Calculated properties

the transition state of the gas-phase protolysis Ti(CH3O)F3 + CH3OH → Ti(CH3O)2F2 + HF, singlet path; ωB97X-D3(BJ); imaginary frequency magnitude 532 cm⁻¹; net Hirshfeld charge on the first reactant moiety -0.09 e
transition state of the gas-phase ligand metathesis of BHBr₂ with SiH₄ yielding BH₂Br and SiH₃Br, on the singlet surface; ωB97X-D3(BJ); imaginary frequency magnitude 301 cm⁻¹; length of the additional B-Si bond between the two reactants 2.44 angstrom; Mayer bond order (MBO) of the additional B–Si bond linking the reactants 0.22; net Hirshfeld charge on the first reactant moiety -0.12 e
transition state of the gas-phase ligand exchange Sb(N(CH3)2)3 + Si2H6 → SbH(N(CH3)2)2 + CH3N(CH3)SiH2SiH3, on the singlet surface; ωB97X-D3(BJ); imaginary frequency magnitude 64 cm⁻¹; length of the additional Sb-Si bond between the two reactants 3.11 angstrom; Mayer bond order (MBO) of the additional Sb–Si bond linking the reactants 0.12; net Hirshfeld charge on the first reactant moiety 0.25 e
transition state of the gas-phase protolysis Sb(N(CH3)2)3 + CH3OH → Sb(N(CH3)2)2(CH3O) + HN(CH3)2, on the singlet surface; ωB97X-D3(BJ); imaginary frequency magnitude 935 cm⁻¹; net Hirshfeld charge on the first reactant moiety 0.18 e
TS of the addition reaction RuOF₄(g) + HBr(g) → Ru(OH)BrF₄(g), on the singlet surface; ωB97X-D3(BJ) (remark: spin-contaminated); imaginary frequency magnitude 1319 cm⁻¹; net Hirshfeld charge on the first reactant moiety -0.10 e; magnitude of the fragment spin population of reactant 1 0.00
transition state of the gas-phase ligand exchange PtH(MeCp)(CH3)2 + AlH3 → PtH2(MeCp)(CH3) + AlH2(CH3), S = 0 pathway, step 2 of 2; ωB97X-D3(BJ); imaginary frequency magnitude 112 cm⁻¹; length of the additional Pt-Al bond between the two reactants 2.62 angstrom; Mayer bond order (MBO) of the additional Pt–Al bond linking the reactants 0.32; net Hirshfeld charge on the first reactant moiety 0.14 e
second transition state in the aqueous cleavage of the Si-O bond of Si(OH)F2-OH by HF with H3O⁺, 3 further explicit waters, etchant at 1 mol/L, its parts already together, associative path; at this point: H transfer; B3LYP-D4/C-PCM; imaginary frequency magnitude 291 cm⁻¹
transition state (TS) of Rh(CH₂CHCH₂)(CO)₂ + N₂O → RhO(CH₂CHCH₂)(CO)₂ + N₂, a gas-phase oxygen transfer, on the singlet surface; ωB97X-D3(BJ); imaginary frequency magnitude 684 cm⁻¹; net Hirshfeld charge on the first reactant moiety 0.23 e
TS2 for the aqueous H₂SO₄ cleavage of the Ti-N bond in the Ti(OH)₃-NHTi(OH)₃ cluster modelling an oxidized Ti nitride surface, 3 further explicit waters, etchant at 1 mol/L, its parts already together, a path on which the metal first binds the new group; at this point: Ti-O forms; B3LYP-D4/C-PCM; imaginary frequency magnitude 125 cm⁻¹
activated complex of the bimolecular gas-phase abstraction in which HfF₄ and SiCl₃ react to form HfF₃ and SiCl₃F, on the S = 1/2 spin surface; ωB97X-D3(BJ); imaginary frequency magnitude 112 cm⁻¹; Hf–Cl bond length for the shorter additional bond between the two reactants 2.65 angstrom; Hf–Cl Mayer bond order (shorter extra bond linking the reactants) 0.41; Hf···Cl separation in the longer of the additional bonds joining the reactants 2.69 angstrom; MBO(Hf–Cl) for the longer additional inter-reactant bond 0.38; net Hirshfeld charge on the first reactant moiety -0.14 e
TS1 (aqueous Sc–O cleavage by HF₂⁻, Sc(OH)₂(H₂O)-OSc(OH)₂(H₂O) cluster model of Sc₂O₃), 3 further explicit waters, etchant at 1 mol/L, a path on which the metal first binds the new group; at this point: Sc-F forms; B3LYP-D4/C-PCM; imaginary frequency magnitude 112 cm⁻¹; attack angle relative to the bond to the leaving group 76 °
the first transition state in the aqueous cleavage of the In-As bond of In(OH)2(H2O)-AsH2 (a cluster model of InAs) by acid hydrolysis with H3O⁺, 3 further explicit waters, etchant at 1 mol/L, hydrolysis; at this point: 3 H transfers; B3LYP-D4/C-PCM; imaginary frequency magnitude 1090 cm⁻¹
the transition state of the gas-phase silylation Ni(acac)2 + SiH2Cl2 → Ni(SiHCl2)(acac) + Hacac, triplet path; Hacac: acetylacetone (enol), acac: acetylacetonate; ωB97X-D3(BJ); imaginary frequency magnitude 1174 cm⁻¹; length of the additional Ni-H bond between the two reactants 1.75 angstrom; Mayer bond order (MBO) of the additional Ni–H bond linking the reactants 0.20; net Hirshfeld charge on the first reactant moiety 0.10 e; fragment spin population of reactant 1 1.84
the transition state of the gas-phase addition Ta((CH3)3CN)(N(CH3)2)3 + SiH4 → Ta((CH3)3CNH)(N(CH3)2)3(SiH3), singlet path; ωB97X-D3(BJ); imaginary frequency magnitude 1501 cm⁻¹; length of the additional Ta-H bond between the two reactants 1.93 angstrom; Mayer bond order (MBO) of the additional Ta–H bond linking the reactants 0.25; net Hirshfeld charge on the first reactant moiety 0.11 e
transition state of the gas-phase ligand exchange MoO2(acac)2 + SiH(CH3)3 → MoH(O)2(acac) + Si(CH3)3(OC(CH3)(CHC(CH3)(O))), singlet path; acac: acetylacetonate; ωB97X-D3(BJ); imaginary frequency magnitude 123 cm⁻¹; length of the additional Mo-Si bond between the two reactants 3.32 angstrom; Mayer bond order (MBO) of the additional Mo–Si bond linking the reactants 0.21; net Hirshfeld charge on the first reactant moiety 0.01 e
the transition state of the gas-phase abstraction B(CH3)3 + Br → B(CH2)(CH3)2 + HBr, doublet path; ωB97X-D3(BJ); imaginary frequency magnitude 253 cm⁻¹; net Hirshfeld charge on the first reactant moiety 0.14 e; fragment spin population of reactant 1 0.78
transition state of the gas-phase ligand exchange MoO2(acac)2 + SiH3N(CH3)2 → MoO2(N(CH3)2)(acac) + SiH3OC(CH3)(CHC(CH3)(O)), singlet path, step 2 of 2; acac: acetylacetonate; ωB97X-D3(BJ); imaginary frequency magnitude 108 cm⁻¹; net Hirshfeld charge on the first reactant moiety 0.04 e
transition state for the gas-phase protolysis reaction BHBr₂ + H₂ → BH₂Br + HBr, on the singlet surface; ωB97X-D3(BJ); imaginary frequency magnitude 808 cm⁻¹; length of the additional B-H bond between the two reactants 1.47 angstrom; Mayer bond order (MBO) of the additional B–H bond linking the reactants 0.20; net Hirshfeld charge on the first reactant moiety -0.12 e
transition state for the gas-phase protolysis reaction Si(CH₃)₃(NH₂) + NH₃ → Si(CH₃)₂(NH₂)₂ + CH₄, on the singlet surface; ωB97X-D3(BJ); imaginary frequency magnitude 960 cm⁻¹; length of the additional Si-H bond between the two reactants 2.01 angstrom; Mayer bond order (MBO) of the additional Si–H bond linking the reactants 0.13; net Hirshfeld charge on the first reactant moiety -0.22 e
gas-phase insertion TS for Si(CH₃)₄ + SiF₂ → CH₃Si(CH₃)₂SiF₂CH₃, on the singlet surface; ωB97X-D3(BJ); imaginary frequency magnitude 395 cm⁻¹; net Hirshfeld charge on the first reactant moiety 0.14 e
activated complex of the bimolecular gas-phase abstraction in which WOF₄ and SiCl₃ react to form WOF₃ and SiCl₃F, on the S = 1/2 spin surface; ωB97X-D3(BJ); imaginary frequency magnitude 766 cm⁻¹; length of the additional W-Si bond between the two reactants 3.24 angstrom; Mayer bond order (MBO) of the additional W–Si bond linking the reactants 0.20; length of the additional W-Cl bond between the two reactants 3.01 angstrom; Mayer bond order (MBO) of the additional W–Cl bond linking the reactants 0.18; length of the additional F-Si bond between the two reactants 2.30 angstrom
the transition state of the gas-phase protolysis AlH(CH3)2 + HN(CH3)2 → Al(N(CH3)2)(CH3)2 + H2, singlet path; ωB97X-D3(BJ); imaginary frequency magnitude 1222 cm⁻¹; length of the additional Al-H bond between the two reactants 1.80 angstrom; Mayer bond order (MBO) of the additional Al–H bond linking the reactants 0.24; net Hirshfeld charge on the first reactant moiety 0.00 e
the transition state of the gas-phase abstraction RuCl4 + CH3 → RuCl3 + CH3Cl, quartet path; ωB97X-D3(BJ); imaginary frequency magnitude 446 cm⁻¹; length of the additional Ru-C bond between the two reactants 2.43 angstrom; Mayer bond order (MBO) of the additional Ru–C bond linking the reactants 0.50; net Hirshfeld charge on the first reactant moiety -0.23 e; fragment spin population of reactant 1 3.09
transition state of the gas-phase ligand metathesis of ZrCl₄ with BBr₃ yielding ZrBrCl₃ and BBr₂Cl, S = 0 pathway, step 1 of 2; ωB97X-D3(BJ); imaginary frequency magnitude 166 cm⁻¹; net Hirshfeld charge on the first reactant moiety -0.06 e
the first transition state in the aqueous cleavage of the Si-O bond of Si(OH)3-OHf(OH)3 (a cluster model of a silicate of Hf) by F⁻, 3 further explicit waters, etchant at 1 mol/L, associative path; at this point: Si-F forms; B3LYP-D4/C-PCM; imaginary frequency magnitude 139 cm⁻¹; attack angle relative to the bond to the leaving group 87 °
the transition state of the gas-phase protolysis AlH(CH3)2 + (CH3)3CNH2 → AlH((CH3)3CNH)(CH3) + CH4, singlet path; ωB97X-D3(BJ); imaginary frequency magnitude 1534 cm⁻¹; length of the additional Al-H bond between the two reactants 1.80 angstrom; Mayer bond order (MBO) of the additional Al–H bond linking the reactants 0.18; net Hirshfeld charge on the first reactant moiety -0.05 e
transition state of the gas-phase ligand metathesis of Co(CH₂CHCH₂)(CO)₃ with SiCl₄ yielding CoCl(CO)₃ and SiCl₃CH₂CHCH₂, S = 0 pathway, step 1 of 2; ωB97X-D3(BJ); imaginary frequency magnitude 112 cm⁻¹; length of the additional Co-Si bond between the two reactants 2.55 angstrom; Mayer bond order (MBO) of the additional Co–Si bond linking the reactants 0.46; net Hirshfeld charge on the first reactant moiety 0.05 e
gas-phase insertion TS for W(CH₃)₆ + SiCl₂ → W(SiCl₂CH₃)(CH₃)₅, on the singlet surface; ωB97X-V; imaginary frequency magnitude 82 cm⁻¹; net Hirshfeld charge on the first reactant moiety -0.01 e
the transition state of the gas-phase ligand exchange Cu(acac)2 + SiH2I2 → Cu(acac)I + SiH2IOC(CH3)(CHC(CH3)(O)), doublet path; acac: acetylacetonate; ωB97X-D3(BJ); imaginary frequency magnitude 81 cm⁻¹; net Hirshfeld charge on the first reactant moiety 0.14 e; fragment spin population of reactant 1 1.00
transition state 1 in the aqueous-phase Ti–O scission of the TiO₂ model cluster Ti(OH)₃-OTi(OH)₃ by HCl, 3 further explicit waters, etchant at 1 mol/L, its parts already together, a path on which the metal first binds the new group; at this point: Ti-Cl forms; B3LYP-D4/C-PCM; imaginary frequency magnitude 78 cm⁻¹
transition state of the gas-phase protolysis MoO2(acac)2 + CH3OH → MoO2(CH3O)(acac) + Hacac, singlet path; Hacac: acetylacetone (enol), acac: acetylacetonate; ωB97X-D3(BJ); imaginary frequency magnitude 636 cm⁻¹; net Hirshfeld charge on the first reactant moiety -0.06 e
transition state of the gas-phase insertion Pt(MeCp)(CH3)3 + SiF2 → Pt(SiF2CH3)(MeCp)(CH3)2, on the singlet surface; ωB97X-D3(BJ); imaginary frequency magnitude 223 cm⁻¹; net Hirshfeld charge on the first reactant moiety 0.15 e